Calculations on Cs4Fe3I5O24 [P2/m, No. 10] with r²SCAN+U yield a shear modulus of 61 GPa and a Young's modulus of 150 GPa.

With r2SCAN meta-GGA, we obtain for Gd2CBr [P63/mmc, No. 194] a shear modulus of 46.1 GPa and a Young's modulus of 114 GPa.

With r²SCAN+rVV10, we obtain for CsNa2Bi [P63/mmc] a shear modulus of 4.9 GPa and a Young's modulus of 13.4 GPa.

Calculations on the yttrium zirconium sulfide YZrS2 [P4/mmm, No. 123] with r2SCAN meta-GGA yield a shear modulus of 50 GPa and a Young's modulus of 131 GPa.

With r2SCAN meta-GGA, we obtain for the Ta-Mn compound TaMn [Pm-3m, No. 221] a shear modulus of 129 GPa and a Young's modulus of 332 GPa.

With r2SCAN meta-GGA, we obtain for the Ti-Zn-Sn compound Ti6ZnSn [P-6m2, No. 187] a shear modulus of 52.8 GPa and a Young's modulus of 137 GPa.

Calculations on Cu3SbS3 [R3c, No. 161] with r2SCAN meta-GGA yield a shear modulus of 20 GPa and a Young's modulus of 51 GPa.

With r²SCAN+rVV10, we obtain for the silver iodide AgI [P63cm, No. 185] a shear modulus of 4 GPa and a Young's modulus of 12 GPa. Experimentally, AgI (β, P63mc) has a shear modulus of 4.4 GPa and a Young's modulus of 12 GPa.